DFT results

CaMgCu (Pbcm), substitutional In impurity at the Mg site, substituted fraction x = 1/8
functional: PET-OMAD-S (machine-learned potential)
ΔE_sub: -0.65 eV

Ag2CuAsS4 (I-4), substitutional Au impurity at the Ag site (site 1 of 2), substituted fraction x = 1/8
functional: hybrid DFT (HSE06)
ΔE_sub: 0.69 eV

Cd2ZnSeTe2 (P3m1), substitutional S impurity at the Te site (site 3 of 4), substituted fraction x = 1/16
functional: DFT (PBEsol)
ΔE_sub: -0.56 eV

Sc4Ru3In (P4/mmm), substitutional Zr impurity at the Sc site, substituted fraction x = 1/16
functional: DFT (PBEsol)
ΔE_sub: -0.08 eV

Mg7In2Ga2 (C2/m), substitutional Pb impurity at the In site, substituted fraction x = 1/6
functional: MS0
remark: doubtful: it includes the strain energy of another functional's geometry
ΔE_sub: 0.02 eV

ε-FeSi-type nickel monosilicide, substitutional Ge impurity at the Si site, substituted fraction x = 1/16
functional: optB88-vdW
remark: doubtful: it includes the strain energy of another functional's geometry
ΔE_sub: 0.48 eV

chalcopyrite CuGaS2 (I-42d), Ta substituting for Ga, 1 in 8
functional: DFT (r2SCAN)
ΔE_sub: 1.31 eV

RuRhNiAl3 (P4mm), Ga substituting for Al (next to 6 Al, 4 Ni and 4 Ru), 1 in 12
functional: DFT (LDA)
remark: doubtful: it includes the strain energy of another functional's geometry
ΔE_sub: 0.59 eV

Mo4C3Si (Pmm2), Ga substituting for Si, 1 in 4
functional: r2SCAN+SOC
remark: doubtful: it includes the strain energy of another functional's geometry
ΔE_sub: 1.51 eV

MgIn2SnAs4 (I-42m), substitutional Ge impurity at the In site, substituted fraction x = 1/10
functional: DFT (LDA)
remark: doubtful: it includes the strain energy of another functional's geometry
ΔE_sub: 1.08 eV

Pt3Se4Te2 (R3), substitutional As impurity at the Te site (site 2 of 2), substituted fraction x = 1/8
functional: r2SCAN+D3(BJ)
ΔE_sub: 0.09 eV

Y2RuAgC (P4/mmm), substitutional Pt impurity at the Ag site, substituted fraction x = 1/6
functional: DFT (PBEsol)
ΔE_sub: -1.03 eV